Computed values

Crystal	Case	Theory	Remark	Core-level Ni 2p3/2 binding-energy shift (relative to the substrate's own line) [eV]	Initial-state part of the Ni 2p3/2 shift (relative to the substrate's own line) [eV]	Final-state (screening) part of the Ni 2p3/2 shift (relative to the substrate's own line) [eV]
bare NiSi(010), in the setting Pnma, whose b is the shortest axis	surface Ni atom (bonded to H and 4 Si, and to B of the adsorbate; 0.2 Å above the adsorbate-free surface's top heavy atom) beside intact adsorbed BH3, coverage 0.89 per nm²	r²SCAN ΔSCF on r²SCAN+rVV10 geometries	its lab check passed, but had no case like this; the thin slab distorts; the surface is metastable, as it has a lower form	-0.64	-0.66	0.02